Simulation summary

Q: What does GFN1-xTB (tight binding) give for In4Ga3AlN8 (P-4, tetragonal)?
A: The mean atomic volume is 14.8 Å³ per atom.

Q: What does PET-OMat-S (machine-learned potential) give for Co3NiSi8 (Pm-3m, cubic) (uniaxial [110] strain of -1%)?
A: The mean atomic volume is 12.8 Å³ per atom.

Q: What does SevenNet-l3i5 (machine-learned potential) give for LaLuF6 (P2/m, monoclinic)?
A: The mean atomic volume is 15.9 Å³ per atom.

Q: What does PBE+D3(BJ) give for Cd3Cu5O8 (Imm2, orthorhombic)?
A: The mean atomic volume is 12.7 Å³ per atom.

Task: estimate the DFT-PBE result for cobalt monoaluminide (Pmm2, orthorhombic) (initial structure: Pm).
Answer: mean atomic volume 12.2 Å³ per atom

Task: estimate the DFT-PBE result for RuCo2Cu (Cm, monoclinic) (+1.5% isotropic strain within the (100) plane).
Answer: mean atomic volume 12.3 Å³ per atom

Task: estimate the CHGNet 0.3.0 (machine-learned potential) result for TiV3O8 (P2/m, monoclinic) (-2.25% isotropic strain within the (001) plane).
Answer: mean atomic volume 10.3 Å³ per atom

Q: What does DFT-PBEsol give for LaAgOSe (P3m1, trigonal)?
A: The mean atomic volume is 22.8 Å³ per atom.